Computed values

DFT-PBEsol predicts that Ag2MnSbSe4 (space group Pmn21) has a B0 of 42 GPa. SevenNet-l3i5 (machine-learned potential) predicts that Co2Ni3 (space group I4/mmm) has a B0 of 218 GPa. DFT-PBEsol predicts that BaMgAl2 (space group C2/m) has a B0 of 36 GPa. SevenNet-l3i5 (machine-learned potential) predicts that Cr2Hf2C3 (space group R3m) (remark: doubtful: it relaxed to a cell whose proportions differ from the given one's by over 8%) has a B0 of 226 GPa. MEAM (force field) gives FeCoNi4 (space group Pmm2) a B0 of 191 GPa. hybrid DFT (HSE06) predicts that HfZrSi4C6 (space group Cm) has a B0 of 196 GPa. DFT-PBEsol gives Rh2NiGe (space group Fm-3m) a B0 of 240 GPa. SevenNet-l3i5 (machine-learned potential) predicts that La3Sc3As2S (space group Cm) (remark: doubtful: the cells may differ in a second way, such as a distortion that only some of them made, so their differences needn't come from the stated change) has a B0 of 54 GPa. DFT (r2SCAN) predicts that full-Heusler TiRu2Si has a B0 of 266 GPa. DFT-PBEsol gives K4NaAt5 (space group R-3m) a B0 of 12 GPa. rigid-ion Morse (force field) gives Mg2ZrTiO6 (space group P21/c) a B0 of 179 GPa. SevenNet-l3i5 (machine-learned potential) gives Pt3Ti2NiAl9 (space group R3) a B0 of 104 GPa. DFT-PBEsol predicts that TiNbRu2 (space group P4/mmm) has a B0 of 244 GPa. MACE-MPA-0 (machine-learned potential) gives La3Pt2Cu4 (space group C2/m) a B0 of 74 GPa. DFT-PBEsol predicts that Mn6Co5Ga (space group Cmmm) has a B0 of 206 GPa. SevenNet-l3i5 (machine-learned potential) predicts that MgAlGaO4 (space group Imma) has a B0 of 171 GPa.